HfTiO4 [P21], neutral Hf vacancy, 24-atom cell, from the pure elements
functional: SevenNet-l3i5 (machine-learned potential)
formation energy E_f: 14.6 eV